MnCo₃Al₂ (P3̄m1) | PBEsol+DMFT | largest long-lived d-shell local moment in the paramagnetic state 3.284 μB | largest equal-time local magnetic moment of any d shell 3.497 μB
ordered HgSe₀.₅Te₀.₅ (R3m) | B1WC | calculated band gap 0.0 eV
MoRhNi₂ (P4/mmm) | r²SCAN+SOC | calculated band gap 0.0 eV
NaTlZn₂P₂ (P3̄m1) | MS-B86bl | electron effective mass m* 0.35 m_0